{"formula": "O1 Rb5", "sg": "#127", "xc": "PBEsol", "resistivity of a square wire of width 8 nm at 300 K [μΩ cm]": 30.6}
{"formula": "C2 N1 O2 Sc6", "sg": "#12", "xc": "PBEsol", "resistivity of a square wire of width 8 nm at 300 K [μΩ cm]": 34.0}
{"formula": "C5 S7 Sc12", "sg": "#12", "xc": "PBEsol", "resistivity of a square wire of width 8 nm at 300 K [μΩ cm]": 47.2}
{"formula": "Ca2 N2 Y1", "sg": "#164", "xc": "PBEsol", "resistivity of a square wire of width 8 nm at 300 K [μΩ cm]": 29.3}
{"formula": "C3 Si2 Ti5", "sg": "#166", "xc": "PBEsol", "resistivity of a square wire of width 8 nm at 300 K [μΩ cm]": 25.3}
{"formula": "C4 N3 Ti2 V5", "sg": "#166", "xc": "PBEsol", "resistivity of a square wire of width 8 nm at 300 K [μΩ cm]": 76.4}
{"formula": "CsK8Br", "sg": "R3m", "xc": "PBEsol", "resistivity of a square wire of width 8 nm at 300 K [μΩ cm]": 23.1}
{"formula": "MoN", "sg": "P-6m2", "xc": "PBEsol", "resistivity of a square wire of width 8 nm at 300 K [μΩ cm]": 20.0}
{"formula": "beta-PdZn", "sg": "#123", "xc": "PBEsol", "resistivity of a square wire of width 8 nm at 300 K [μΩ cm]": 12.0}
{"formula": "Li1 N4 Zr3", "sg": "#139", "xc": "PBEsol", "resistivity of a square wire of width 8 nm at 300 K [μΩ cm]": 31.0}
{"formula": "N5 Sc3 Zr2", "sg": "#12", "xc": "PBEsol", "resistivity of a square wire of width 8 nm at 300 K [μΩ cm]": 25.9}
{"formula": "K2 Mo3 O12 Re1", "sg": "#69", "xc": "PBEsol", "resistivity of a square wire of width 8 nm at 300 K [μΩ cm]": 20.1}
{"formula": "Ca1 Ga2 Rh3", "sg": "#191", "xc": "PBEsol", "resistivity of a square wire of width 8 nm at 300 K [μΩ cm]": 14.1}
{"formula": "B5 Nb5 Ni2", "sg": "#63", "xc": "PBEsol", "resistivity of a square wire of width 8 nm at 300 K [μΩ cm]": 26.1}
{"formula": "La2 Sn1 Te7", "sg": "#65", "xc": "PBEsol", "resistivity of a square wire of width 8 nm at 300 K [μΩ cm]": 45.1}
{"formula": "B1 Be1 Mg1 N1", "sg": "#164", "xc": "PBEsol", "resistivity of a square wire of width 8 nm at 300 K [μΩ cm]": 51.1}
{"formula": "Be5 Ni6 Zn3", "sg": "#123", "xc": "PBEsol", "resistivity of a square wire of width 8 nm at 300 K [μΩ cm]": 19.9}
{"formula": "Li2 N7 Y6", "sg": "#166", "xc": "PBEsol", "resistivity of a square wire of width 8 nm at 300 K [μΩ cm]": 98.0}
{"formula": "Na5Ca2LaN2", "sg": "R-3m", "xc": "PBEsol", "resistivity of a square wire of width 8 nm at 300 K [μΩ cm]": 17.6}
{"formula": "ScMg3B8", "sg": "P6/mmm", "xc": "PBEsol", "resistivity of a square wire of width 8 nm at 300 K [μΩ cm]": 17.3}
{"formula": "Al1 Ge5 Pa2", "sg": "#123", "xc": "PBEsol", "resistivity of a square wire of width 8 nm at 300 K [μΩ cm]": 17.5}
{"formula": "SrCaN", "sg": "R3m", "xc": "PBEsol", "resistivity of a square wire of width 8 nm at 300 K [μΩ cm]": 28.8}
{"formula": "B4 Th1", "sg": "#127", "xc": "PBEsol", "resistivity of a square wire of width 8 nm at 300 K [μΩ cm]": 13.7}
{"formula": "Ti2InC MAX phase", "xc": "PBEsol", "resistivity of a square wire of width 8 nm at 300 K [μΩ cm]": 18.3}
{"formula": "VMo2", "sg": "P-3m1", "case": "spin-orbit: if heavy", "xc": "r2SCAN", "resistivity of a square wire of width 8 nm at 300 K [μΩ cm]": 10.2}
{"formula": "MgHf3B4C2", "sg": "R-3m", "xc": "PBEsol", "resistivity of a square wire of width 8 nm at 300 K [μΩ cm]": 47.2}
{"formula": "Ca1 Li2 O1", "sg": "#129", "xc": "PBEsol", "resistivity of a square wire of width 8 nm at 300 K [μΩ cm]": 28.7}
{"formula": "Ni6Si2B", "sg": "P-62m", "xc": "PBEsol", "resistivity of a square wire of width 8 nm at 300 K [μΩ cm]": 22.9}
{"formula": "Hg2 K1", "sg": "#74", "xc": "PBEsol", "resistivity of a square wire of width 8 nm at 300 K [μΩ cm]": 58.2}
{"formula": "C3 In2 Ti5", "sg": "#166", "xc": "PBEsol", "resistivity of a square wire of width 8 nm at 300 K [μΩ cm]": 20.0}
{"formula": "N2 Sc3", "sg": "#164", "xc": "PBEsol", "resistivity of a square wire of width 8 nm at 300 K [μΩ cm]": 25.3}
{"formula": "Cu4 Hf1 Sc1", "sg": "#123", "xc": "PBEsol", "resistivity of a square wire of width 8 nm at 300 K [μΩ cm]": 32.2}